{"compound": "Si(100)-(2×1) passivated with one H per dimer atom (two per dimer)", "system": "etch step (*O)2(*SiH)SiF + HF(g) + H2O(g) → (*O)2SiF2 + *SiH2 + H2O(g) (HF breaking the Si-Si dimer bond, with H2O as the proton's relay; O inserted in two of its back bonds), lateral cell area of 1.18 nm²", "method": "rev-vdW-DF2//r2SCAN+rVV10", "remark": "r2SCAN+rVV10 missed its lab check on barriers", "reaction barrier with respect to the adsorbed reactant [eV]": 1.17, "energy of the transition state relative to the isolated reactants [eV]": 0.42, "transition-state energy relative to the adsorbed products [eV]": 2.41}
{"compound": "anatase TiO2 supercell of 8 formula units with 1 Mg and 1 W substituting for Ti", "system": "energetically most favorable arrangement found, stress-free cell (P-42m), referred to ideal anatase axes with a ≤ b, mechanically clamped single-domain response at 0 K", "method": "LDA", "remark": "the same calculation in r2SCAN+rVV10 missed its lab check", "secant permittivity along b between ±1 MV/cm": 43.1, "change in polarization along b on applying 1 MV/cm [μC cm⁻²]": 3.73, "charged energy density for a b-axis field of 1 MV/cm [J/cm³]": 1.85}